Calculated properties

Al0.25Ga0.75N with Si3N4 films on its polar faces, N atom (bonded to 1 Al at 1.89 Å and 3 Ga at 1.95 Å; 1.4 Å into the Al0.25Ga0.75N from the interface at the metal face (0001) of Al0.25Ga0.75N) in a stack / PBEsol ΔSCF on HSE06 geometries (remark: atoms' shifts narrowly missed their lab check; one small model of the interface) / E_B − ⟨E_B⟩ for N 1s (average taken inside the Al0.25Ga0.75N) -0.05 eV / N 1s XPS shift (initial-state part, referenced to the average peak position inside the Al0.25Ga0.75N) -0.05 eV / N 1s binding-energy shift due to final-state effects (reference: average line inside the Al0.25Ga0.75N) 0.00 eV
(0001)-oriented β-Si3N4 with surface concentrations of 6.0 × 10¹⁴ NH2/cm² and 6.0 × 10¹⁴ NH/cm², N atom (in Cl3H3MoN2; bonded to 2 H and N; accepting an H bond from N, donating an H bond to Cl) of the adsorbed product of the step N-MoCl4* + N2H4 → N-MoCl3(NHNH2)* + HCl (earlier: MoCl5 binds at N-H and loses Cl as HCl), 0.67 nm⁻² coverage / HSE06 ΔSCF on r²SCAN+rVV10 geometries (remark: not checked against measurements; the product may have lower forms) / N 1s core-level shift with respect to N bound to 2 H and another N in gaseous N2H4 -2.67 eV
bare monoclinic ZrO2(-111), N atom (bonded to 2 C and Hf; one of 2 alike) of intact adsorbed Hf(NMe2)4, coverage 0.75 per nm² / PBEsol ΔSCF on r²SCAN+rVV10 geometries (remark: not checked against measurements) / N 1s BE shift from N attached to 2 C and one Hf in TDMAHf vapor -0.67 eV
sinoite (Si2N2O), C-on-N substitution, charge -1, atom: N with 3 Si at 1.70 to 1.75 Å, 2.8 Å from the defect / PBEsol ΔSCF on r²SCAN geometries (remark: such values missed their lab check) / N 1s core-level shift relative to the perfect crystal -0.91 eV
clean (0001) surface of ruthenium, N atom (bonded to N and O, and to Ru of the surface) of intact adsorbed N2O, 0.99 nm⁻² coverage / PBEsol ΔSCF on r²SCAN+rVV10 geometries (remark: not checked against measurements; at best metastable, as a reacted form is lower) / core-level N 1s binding-energy shift (relative to N bonded to N and O in gaseous N2O, after adding the adsorbate-free surface's work function) -7.93 eV
pristine α-Al2O3(0001), N atom (bonded to 2 H and N, and to Al of the surface) of intact adsorbed N2H4, 0.73 nm⁻² coverage / PBEsol ΔSCF on r²SCAN+rVV10 geometries (remark: not checked against measurements) / N 1s core-level shift with respect to N bound to 2 H and another N in gaseous N2H4 1.18 eV
α-cristobalite SiO2(101) surface with 4.9 single silanol groups per nm², N atom (in C16H41N4Nb; bonded to C and Nb) of reacted Nb(NtBu)(NEt2)3 (turned into C16H41N4Nb (with H2 from the slab, on O)), 0.61 nm⁻² coverage / HSE06 ΔSCF on r²SCAN+rVV10 geometries (remark: not checked against measurements; other products may be lower) / core-level N 1s binding-energy shift (relative to N bonded to C and Nb in gaseous Nb(NtBu)(NEt2)3) 1.48 eV
clean amorphous InGaZnO4, N atom (bonded to H and 2 C, and to Zn of the surface; donating an H bond to O) of intact adsorbed HNMe2, 0.86 nm⁻² coverage / r²SCAN ΔSCF on r²SCAN+rVV10 geometries (remark: not checked against measurements; one small patch, and a learned potential made the glass) / core-level N 1s binding-energy shift (relative to N bonded to H and 2 C in gaseous HNMe2) 1.25 eV / initial-state part of the N 1s shift (relative to N bonded to H and 2 C in gaseous HNMe2) 2.96 eV / final-state (screening) part of the N 1s shift (relative to N bonded to H and 2 C in gaseous HNMe2) -1.71 eV